Computed values

Compound & Space group & System & Method & Remark & Result \\
\hline
WSi2 & I4/mmm & C11b structure, in tension along [001], other stresses relaxed & r2SCAN & not checked against measurements; approximate; only a few wavevectors were tested & σ_true at first loss of stability (by phonon softening) 33.2 GPa; tensile engineering strain at first instability 9.5 % \\
RuAl & Pm-3m & in uniaxial strain normal to (100), lateral lattice held & r2SCAN & not checked against measurements; run without spin, though a magnetic state lies lower at the highest stress; approximate; only a few wavevectors were tested & σ_true at first loss of stability (by phonon softening) 33.5 GPa; tensile engineering strain at first instability 16.1 % \\
Ru & Fm-3m & in tension along [111], other stresses relaxed & r2SCAN & not checked against measurements; approximate; only a few wavevectors were tested & σ_true at first loss of stability (by phonon softening) 18.0 GPa; tensile engineering strain at first instability 3.3 % \\
C & Fd-3m & in shear on (001) along [110], other stresses relaxed & r2SCAN & not checked against measurements; approximate; only a few wavevectors were tested & ideal strength (true stress, limited by elastic instability) 92.8 GPa; engineering shear strain γ at first instability 20.5 % \\
Ir & Fm-3m & in shear on (111) along [1-10], other stresses relaxed & r2SCAN & not checked against measurements; approximate; only a few wavevectors were tested & σ_true at first loss of stability (by phonon softening) 21.1 GPa; engineering shear strain γ at first instability 11.9 % \\
CoSi2 & Fm-3m & fluorite-type structure, in compression along [111], other stresses relaxed & r2SCAN & not checked against measurements; approximate; only a few wavevectors were tested & σ_true at first loss of stability (by phonon softening) 20.7 GPa; compressive strain (L_0 − L)/L_0 at the first loss of stability 6.5 % \\
MgO & Fm-3m & in tension along [111], other stresses relaxed & r2SCAN & not checked against measurements; approximate; only a few wavevectors were tested & ideal strength (true stress, limited by elastic instability) 52.2 GPa; tensile engineering strain at first instability 16.7 % \\
Ta & Im-3m & under a constant hydrostatic tension of 2 GPa, in tension along [111], other stresses relaxed, stress and strain counted from the hydrostatic state & r2SCAN & not checked against measurements; approximate; only a few wavevectors were tested & σ_true at first loss of stability (by phonon softening) 20.5 GPa; tensile engineering strain at first instability 19.7 % \\
Al & Fm-3m & under a constant hydrostatic tension of 2 GPa, in shear on (111) along [11-2], other stresses relaxed, stress and strain counted from the hydrostatic state & r2SCAN & not checked against measurements; approximate; only a few wavevectors were tested & σ_true at first loss of stability (by phonon softening) 3.59 GPa; engineering shear strain γ at first instability 15.3 % \\
AuAl2 & Fm-3m & fluorite-type structure, in tension along [100], other stresses relaxed & r2SCAN & not checked against measurements; approximate; only a few wavevectors were tested & ideal strength (true stress, limited by elastic instability) 11.6 GPa; tensile engineering strain at first instability 16.0 % \\
TiN & Fm-3m & under a constant hydrostatic pressure of 8 GPa, in tension along [111], other stresses relaxed, stress and strain counted from the hydrostatic state & r2SCAN & not checked against measurements; approximate; only a few wavevectors were tested & σ_true at first loss of stability (by phonon softening) 73.6 GPa; tensile engineering strain at first instability 17.5 % \\
TiSi2 & Fddd & C54 structure, axes b < a < c, in biaxial tension in (100), equal strains in the plane, free along its normal & r2SCAN & not checked against measurements; approximate; only a few wavevectors were tested & ideal strength (true stress, limited by elastic instability) 23.8 GPa; critical biaxial engineering strain ε_c for the first instability 8.3 % \\